{"formula": "TiAlLiO4", "sg": "Imma", "xc": "r2SCAN+U+rVV10", "crystal density [g/cc]": 3.56, "energy relative to competing phases [meV/atom]": 41}
{"formula": "ordered UGa1.5Al0.5", "sg": "P-6m2", "xc": "DFT (r2SCAN)", "crystal density [g/cc]": 9.17, "energy relative to competing phases [meV/atom]": 26, "cohesive energy (E_coh) [eV atom⁻¹]": 4.17, "DOS at EF [per eV per atom]": 0.77}
{"formula": "DyNaO2", "sg": "C2/c", "xc": "DFT (r2SCAN)", "crystal density [g/cc]": 6.66, "energy relative to competing phases [meV/atom]": -122}
{"formula": "wurtz-stannite MgCu2SiSe4", "xc": "DFT (r2SCAN)", "crystal density [g/cc]": 4.69, "energy relative to competing phases [meV/atom]": 13, "cohesive energy (E_coh) [eV atom⁻¹]": 3.68, "measured": "density = 4.676 g/cm³ (orthorhombic, single crystal, calculated from X-ray cell)"}
{"formula": "La4Sb2Te", "sg": "I4/mmm", "xc": "revTPSS", "crystal density [g/cc]": 6.58, "DOS at EF [per eV per atom]": 0.53}
{"formula": "Zn3Sr2Ge", "sg": "Cm", "xc": "DFT (r2SCAN)", "crystal density [g/cc]": 5.29, "energy relative to competing phases [meV/atom]": 58, "cohesive energy (E_coh) [eV atom⁻¹]": 2.37, "DOS at EF [per eV per atom]": 0.44}
{"formula": "Co3N", "sg": "P6322", "xc": "DFT (r2SCAN)", "crystal density [g/cc]": 8.19, "energy relative to competing phases [meV/atom]": 174, "cohesive energy (E_coh) [eV atom⁻¹]": 4.57, "DOS at EF [per eV per atom]": 0.43, "measured": "Co3N (hexagonal close-packed): density = 7.92 g/cm³"}
{"formula": "EuGe2-type CaSi2", "xc": "rev-vdW-DF2", "crystal density [g/cc]": 2.52, "energy relative to competing phases [meV/atom]": 17, "DOS at EF [per eV per atom]": 0.17, "measured": "CaSi2 (R-3m): density = 2.5 g/cm³ (298 K)"}
{"formula": "CoAgPO4", "sg": "P-1", "xc": "r2SCAN+U", "crystal density [g/cc]": 5.30, "energy relative to competing phases [meV/atom]": -7}
{"formula": "Ga5RuMn4", "sg": "P4/mmm", "xc": "DFT (r2SCAN)", "crystal density [g/cc]": 7.85, "energy relative to competing phases [meV/atom]": 63, "cohesive energy (E_coh) [eV atom⁻¹]": 3.56, "DOS at EF [per eV per atom]": 0.45}
{"formula": "Zn2Al3CrO8", "sg": "R-3m", "xc": "r2SCAN+U", "crystal density [g/cc]": 4.82, "energy relative to competing phases [meV/atom]": 2}
{"formula": "HfAu2Zn", "sg": "Fm-3m", "xc": "DFT (r2SCAN)", "crystal density [g/cc]": 15.16, "energy relative to competing phases [meV/atom]": 10, "cohesive energy (E_coh) [eV atom⁻¹]": 4.13, "DOS at EF [per eV per atom]": 0.38}